DFT results

Ti6V6CrCu2 (space group Fmmm)
functional: optPBE-vdW
remark: doubtful: it includes the strain energy of another functional's geometry
excess enthalpy over a mechanical mixture of I4/mmm Ti2V2Cu and I4/mmm Ti2V2Cr: 2.341 meV/atom